formula	case	functional	remark	result
methylated a-SiO2 slab modeling SiOCH, bearing 2.8 Si-CH3 groups and 1.4 OH groups per nm²	reaction RuCpEt(CO)2 → Ru(C5H5)Et(CO)* + CO (RuCpEt(CO)2 = dicarbonyl(cyclopentadienyl)(ethyl)ruthenium), 1.45 nm² supercell	HSE06-D3(BJ)//r²SCAN+rVV10	r2SCAN+rVV10 missed its lab check on barriers; one patch of a glass that a learned potential made; the slab may have a lower form	energy barrier with respect to the adsorbed state 2.25 eV; saddle-point energy relative to the isolated reactants 1.40 eV
Si(110) with H termination away from the reaction site	reaction SiH3* + H* → SiH2* + H2(g) (elimination from an adsorbed fragment; the group's H leaves with the other site's H) at two bonded surface atoms (Si-SiH3 and Si-H), 1.25 nm² surface cell	HSE06-D3(BJ)//r²SCAN+rVV10	not checked against measurements	activation energy Ea 2.63 eV